Calculated properties

Crystal  Symmetry  System  Method  Remark  Result
stibnite Sb2S3  No. 62  N-for-S substitution, 4c Wyckoff site, 3 Sb neighbors, mean distance 2.75 Å  HSE06  this charge state isn't settled  nearest-neighbour N–S distance, charge state +5 1.51 angstrom; off-center displacement of N (charge state +5) 0.56 angstrom; nearest-neighbour N–S distance, charge state +4 1.51 angstrom; off-center displacement of N (charge state +4) 0.43 angstrom; nearest-neighbour N–S distance, charge state +3 1.62 angstrom; off-center displacement of N (charge state +3) 0.32 angstrom
C1 W1  No. 187  freestanding 1.28-nm-thick (0001)-oriented thin film, thickness 9 atomic layers, two W-terminated surfaces, plus an ordered top-side N adlayer, areal density 6.8 at./nm², T = 300 K, I ∥ [11-20]  RPBE on rescaled r2SCAN geometries  not checked against measurements  Sharvin conductance per unit width with EF shifted by -0.2 eV 8.02 G₀/nm; Sharvin conductance per unit width with EF shifted by -0.1 eV 7.60 G₀/nm; Sharvin conductance per unit width with EF shifted by +0.1 eV 6.65 G₀/nm; Sharvin conductance per unit width with EF shifted by +0.2 eV 5.87 G₀/nm